Simulation summary

## tetragonal Ru2Al3 (space group I4/mmm, No. 139), V_Ru–N complex, N coordinated by 5 Al, vacancy formation energy included, N referenced to N2 gas and removed Ru to elemental Ru
r2SCAN+rVV10 on rescaled r2SCAN geometries results
remark: not checked against measurements
solution energy (without zero-point energy): 1.86 eV
solution energy (with zero-point energy from r2SCAN): 1.89 eV

## the gas-phase reaction [InMe2(NMe2)]2 → 2 InMe2(NMe2)
ωB97M-V//PBE0-D3(BJ) results
remark: not checked against measurements
dissociation enthalpy at 298 K: 205.4 kJ/mol
Gibbs energy of reaction at 298 K and 1 bar: 143 kJ/mol
Gibbs energy of reaction at 500 K and 1 bar: 101 kJ/mol
Gibbs energy of reaction at 700 K and 1 bar: 61 kJ/mol

## bare W(110), reaction Ru(EtCp)2 → Ru(EtCp)* + EtCp* (Ru(EtCp)2 = bis(ethylcyclopentadienyl)ruthenium), 1.13 nm² cell
r2SCAN+rVV10 results
remark: not checked against measurements
reaction energy (from the separated reactants to the adsorbed products): -4.26 eV

## the aqueous oxidation of the Ga-Sb bond of GaCl2(H2O)-SbH2 (a cluster model of GaSb) by Br2, 3 further explicit waters, etchant at 1 mol/L, multistep oxidation
r2SCAN-D4/SMD//B3LYP-D4 results
remark: this method missed its lab check; includes the metal's uptake of water; the metal may hold too few waters
Gibbs energy of the reactant complex relative to the separated reactants (25 °C): -21.9 kJ/mol
Gibbs energy of the first intermediate relative to the separated reactants (with the bond whole and no new group other than water on the metal after the oxidant has split, 25 °C): -151.2 kJ/mol
Gibbs energy of the second intermediate relative to the separated reactants (with the bond whole and no new group other than water on the metal after the oxidant has split, 25 °C): -189.7 kJ/mol
Gibbs energy of the third transition state relative to the separated reactants (Ga-Sb breaks, 25 °C): -184.3 kJ/mol
Gibbs energy of the product complex relative to the separated reactants (25 °C): -244.0 kJ/mol

## OH-covered m-ZrO2(-111) with 4.5 nm⁻² bridge-bonded OH, after one-for-one F-for-OH exchange of 3.0 OH nm⁻², 1.33 nm² surface cell
r2SCAN+rVV10 results
mean Bader charge (added F bonded to 1 Zr): -0.79 e
mean F-Zr bond length (added F bonded to 1 Zr): 2.065 Å

## amorphous oxide of Ga and Zn in the atomic ratio 1:1, Ga atom (neighbours O at 1.78, 1.84 and 1.87 Å; nearest metal Zn at 2.71 Å; 1.93 Å from the defect) with the most spin in its sphere at an O vacancy holding two H (charge +1; as H2; the missing O was bonded to 2 Ga and 2 Zn; nearest metals Ga at 1.9 Å, Zn at 2.4 Å, Zn at 3.0 Å, Zn at 3.0 Å and Ga at 3.1 Å)
HSE06 on r2SCAN geometries results
remark: not checked against measurements; a learned potential made the glass; this method's Ga and In couplings were 30 to 70% too small in two measured radicals; the isotropic part lacks core polarization; this form is never the stable one in HSE06
isotropic ⁶⁹Ga hyperfine coupling: 1388 MHz
principal ⁶⁹Ga hyperfine value (smallest in size): 1326 MHz
principal ⁶⁹Ga hyperfine value (middle in size): 1332 MHz
principal ⁶⁹Ga hyperfine value (largest in size): 1505 MHz

## amorphous In-Ga-Zn oxide (In:Ga:Zn = 10:1:1), In atom (bonded to 6 O; 3.64 Å from the defect) at interstitial H (charge -1; as H on metal; nearest metals In at 1.9 Å, In at 2.2 Å, In at 2.6 Å, In at 3.2 Å and In at 3.3 Å)
DFT (r2SCAN) results
remark: not checked against measurements; a learned potential made the glass; usually not the lowest form at this charge; without the cell's charged background, about 0.2 eV higher per unit of positive charge; with the core hole its sign may differ
initial-state In 1s binding-energy shift (relative to its element's mean in the defect-free film): -0.01 eV
initial-state In 1s binding-energy shift (relative to the same atom without the defect): -0.04 eV

## amorphous InGaZnO4, O atom (bonded to 3 In and 1 Zn; 3.42 Å from the defect) at an O vacancy holding one H (charge -1; as H on metal; the missing O was bonded to 2 Ga and 1 Zn; nearest metals Ga at 1.6 Å, Zn at 1.6 Å, Ga at 1.9 Å, Zn at 3.6 Å and Ga at 3.8 Å)
LAK on r2SCAN geometries results
remark: such values missed their lab check; a learned potential made the glass; metals trap two of the electrons, and in HSE06 such forms are almost never as stable as charge +1; includes a lasting rearrangement of the glass
quadrupole coupling C_Q of ¹⁷O: -1.91 MHz

## SiOCH model surface of methylated a-SiO2 (2.8 Si-CH3/nm², 1.4 OH/nm²), H2O adsorbed on a full inhibitor layer of acetic acid (bound by AcOH + OH* → C2H3O2* + H2O; 0.7 per nm²), surface cell area 1.45 nm², p = 10 Pa
transition-state theory on r2SCAN+rVV10 results
remark: this method missed its lab check on layers' densities and losses; one patch of a glass that a learned potential made; the slab may have a lower form
log10 of the equilibrium fractional coverage by the intact molecule, ignoring reactions (250 °C): -6.5

## amorphous oxide of Ga and Zn in the atomic ratio 1:2, O atom (bonded to 2 Ga and 2 Zn; 2.80 Å from the defect) at interstitial H (charge +1; as a hydroxyl; nearest metals Zn at 2.3 Å, Ga at 2.4 Å, Ga at 2.8 Å, Zn at 3.0 Å and Zn at 3.1 Å)
DFT (r2SCAN) results
remark: not checked against measurements; a learned potential made the glass; includes a lasting rearrangement of the glass; without the cell's charged background, about 0.2 eV higher per unit of positive charge; with the core hole its sign may differ
initial-state O 1s binding-energy shift (relative to its element's mean in the defect-free film): 0.68 eV
initial-state O 1s binding-energy shift (relative to the same atom without the defect): 0.04 eV

## hydroxylated (111) facet of bixbyite-structured Y2O3 with 3.1 bridged OH groups/nm², band of the bend of OH bonded to three Y (the lower in wavenumber of 2 such; 6 modes per cell), cell area 1.9 nm²
r2SCAN+rVV10 results
remark: such values missed their lab check in r2SCAN+rVV10
harmonic wavenumber (intensity-weighted mean): 502 cm-1
harmonic wavenumber with D in place of H: 368 cm-1

## amorphous phase of In-Ga-Zn-O with 2:2:1 cation stoichiometry, In atom (bonded to 5 O and 1 H; to 6 O without the defect; 1.93 Å from the defect) at interstitial H (charge -1; as H on metal; nearest metals Zn at 1.6 Å, In at 1.9 Å, In at 3.0 Å, Zn at 3.3 Å and Zn at 3.3 Å)
DFT (r2SCAN) results
remark: such values missed their lab check, which had only other elements; a learned potential made the glass; usually not the lowest form at this charge; includes a lasting rearrangement of the glass
quadrupole coupling C_Q of ¹¹⁵In: -136 MHz
field-gradient asymmetry η: 0.10

## polar Pca2₁ phase of Hf0.5Zr0.5O2 with 6.25 cat.% Er and compensating vacancies on 1.56% of O sites, (001) film, +2% epitaxial strain, one Hf15Zr15Er2O63 SQS supercell
DFT (r2SCAN) results
remark: not checked against measurements
lattice constant a: 5.382 Å
lattice constant b: 5.167 Å
lattice constant c: 5.049 Å

## AlI2(ads) on CoAl(110) with Al/Co termination
optB88-vdW//rev-vdW-DF2 results
remark: the same calculation in rev-vdW-DF2 missed its lab check; a bond is so stretched that an adsorbate may be little more than its pieces; some starts fell apart, so it may be short-lived
formation energy (against Al(s), HI(g) and H2(g)): -4.67 eV

## conversion of the ring species cyclo[C(O)CH2CH2CHCHCH2CH2CH]* to cyclo[C(O)CH2CHCHCHCH2CH2CH]* with release of H* onto Cu(111)
r2SCAN+rVV10//rev-vdW-DF2 results
remark: not checked against measurements
reaction energy (each species adsorbed separately): 0.05 eV

## gaseous WO2H2⁺, doublet, cation of: dihydridodioxotungsten
ωB97X-D3(BJ) results
highest Hirshfeld spin population on one O atom: 0.86
Hirshfeld spin population on each H atom: 0.00

## fluorite CaF2, substitutional Na on the Ca site, lowest formation energy configuration for each q
hybrid DFT (HSE06) results
remark: the supercell may bias an open shell's anisotropy; not checked against measurements
lowest principal value of the elastic dipole (positive if it expands the crystal) (charge +1, Fermi level at the valence band top): 1.9 eV
middle principal value of the elastic dipole (positive if it expands the crystal) (charge +1, Fermi level at the valence band top): 2.1 eV
highest principal value of the elastic dipole (positive if it expands the crystal) (charge +1, Fermi level at the valence band top): 6.3 eV

## gas-phase abstraction Ru(C2H5)Cp(CO)2 + CH3 → Ru(CH3CH)Cp(CO)2 + CH4
ωB97X-D3(BJ) results
Hirshfeld charge on the Ru in the first product: 0.33 e
C-H distance (new bond in the second product): 1.10 Å
C-H Mayer bond order (new bond in the second product): 1.00
Hirshfeld charge on the C in the second product: -0.17 e

## the gas-phase dissociation Mo(CO)(PMe3)⁺ → Mo(CO)⁺ + PMe3
ωB97M-V//ωB97X-D3(BJ) results
remark: not checked against measurements; far from the other functionals
dissociation energy at 0 K: 2.35 eV

## Si–N bond cleavage in the silicon nitride cluster model Si(NHSiH3)3-NH2 by HF with HCl in aqueous solution, 3 extra explicit H2O, [preassociated etchant] = 1 M, associative mechanism
PBE0-D3(BJ)/SMD//B3LYP-D4 results
remark: this method missed its lab check
Gibbs energy of the reactant complex relative to the separated reactants (25 °C): -35.3 kJ/mol
Gibbs energy of the first transition state relative to the separated reactants (Si-F forms and H transfer, 25 °C): -4.9 kJ/mol
Gibbs energy of the first intermediate relative to the separated reactants (adduct, 25 °C): -53.2 kJ/mol
Gibbs energy of the second intermediate relative to the separated reactants (adduct, 25 °C): -71.8 kJ/mol
Gibbs energy of the third transition state relative to the separated reactants (Si-N breaks, 25 °C): -31.3 kJ/mol
Gibbs energy of the product complex relative to the separated reactants (25 °C): -107.9 kJ/mol

## CoH(CO)3 → CoH(CO)2 + CO (gas phase)
CCSD(T)//ωB97X-D3(BJ) results
remark: not checked against measurements; some of this molecule's thresholds have a large triples correction
bond dissociation energy at 0 K: 1.91 eV

## amorphous TiO2 with 4.1 OH per nm², reaction O-H* + Ru(C6H6)(chd) → O-Ru(chd)(C6H6·H)* (Ru(C6H6)(chd) = (benzene)(1,3-cyclohexadiene)ruthenium), 1.46 nm² cell
r2SCAN+rVV10 results
remark: one patch of a glass that a learned potential made
H-C distance at the transition state (a bond that the reaction forms): 1.15 Å
Ru-O distance at the transition state (a bond that the reaction forms): 3.54 Å
O-H distance at the transition state (a bond that the reaction breaks): 1.76 Å
lower bound on the transition state's imaginary frequency: 103 cm-1

## aqueous cleavage of the Si-O bond of Si(OH)-O at a corner of the prism Si6O9, on the edge between its two triangles, whose other corners bear H (a cluster model of SiO2) by HF with H3O⁺, microsolvated by 3 additional H2O, c(preassociated etchant) = 1 mol/L, competing associative path, not the lowest path found
PBE0-D3(BJ)/SMD//B3LYP-D4 results
remark: this method missed its lab check
Gibbs energy barrier at 25 °C (largest rise from the reactants or any minimum reached first): 75.1 kJ/mol

## amorphous oxide of In and Ga in the atomic ratio 1:1, In atom (bonded to 5 O; 2.61 Å from the defect) at interstitial H (charge -1; as a hydroxyl; nearest metals Ga at 2.4 Å, In at 2.6 Å, Ga at 2.9 Å, Ga at 3.0 Å and Ga at 3.1 Å)
LAK on r2SCAN geometries results
remark: such values missed their lab check, which had only other elements; a learned potential made the glass; metals trap two of the electrons, and in HSE06 such forms are almost never as stable as charge +1; includes a lasting rearrangement of the glass
quadrupole coupling C_Q of ¹¹⁵In: -204 MHz